DFT results

At the HISS level, CaPdCu₂ in R3m shows a mean density of states in a window of roughly ±0.2 eV centred on E_F of 0.292 states/eV per atom and a mean Fermi speed of 9.293 10⁵ m/s.
According to r2SCAN, SrGeTeO6 in P312 (remark: without LO-TO splitting) has a top zone-centre optical mode of 715 1/cm.
According to PBEsol, In₂MnZnF₆ in Fm-3m ((110) biaxial strain, ε = -1%) has a volume per atom of 14.3 Å³/atom.
At the PET-OMAD-S (machine-learned potential) level, NaYRuH₆ in F-43m shows a volume per atom of 9.3 Å³/atom.
At the LDA level, Tl₃H₂Br in Immm (at 1.5 gigapascals) shows a mean density of states in a window of roughly ±0.2 eV centred on E_F of 0.217 states/eV per atom.
According to DSH+SOC, La₃LuO₆ in P3m1 has a calculated bandgap energy of 6.49 eV.
At the PBEsol level, ordered LiSn₀.₅Ge₀.₅S₂ in Cm shows a shear modulus (VRH average) of 17.00 GPa, a Young's modulus E in the Hill approximation of 42.86 GPa, a ν_VRH of 0.261, a longitudinal wave velocity of the polycrystalline aggregate of 3.936 km s⁻¹, a S-wave velocity of the polycrystalline material of 2.239 km s⁻¹ and a θ_D from the mean sound velocity of 271.1 K.
At the PBEsol level, Ba₂RuBO₆ in Fm-3m (remark: not the ground state; doubtful; without LO-TO splitting) shows a top zone-centre optical mode of 611 1/cm.